First-principles data

According to transition-state theory on ωB97M-V//r²SCAN+rVV10, tricarbonyl(cycloheptatriene)molybdenum adsorbed on a full inhibitor layer of acetic acid (bound by AcOH + OH* → C2H3O2* + H2O; 5.4 per nm²), less one molecule per cell, on amorphous Al2O3 surface bearing 7.2 OH groups per nm² (1.11 nm² supercell) (remark: not checked against measurements; one patch of a glass that a learned potential made; the reference layer relaxed to a lower form; the slab has a lower form; with estimated vibrations) has an Arrhenius parameter E_a of molecular desorption at 250 °C of 0.86 eV, a log10(k_des/s⁻¹) for molecular desorption at 150 °C of 7.7, a log10(k_des/s⁻¹) for molecular desorption at 250 °C of 9.6 and a log10(k_des/s⁻¹) for molecular desorption at 350 °C of 11.0.

At the r2SCAN level, an In atom (bonded to 5 O; 3.03 Å from the defect) at an O vacancy (charge +2; the missing O was bonded to 3 Ga; nearest metals Ga at 2.0 Å, Ga at 2.1 Å, Ga at 2.5 Å, In at 3.0 Å and Ga at 3.3 Å) in a-InGaO (In:Ga = 1:5) (remark: such values missed their lab check, which had only other elements; a learned potential made the glass; the sign means little, as η is near 1) shows a ¹¹⁵In NMR quadrupolar coupling parameter C_Q of 189 MHz and an EFG tensor asymmetry of 0.93.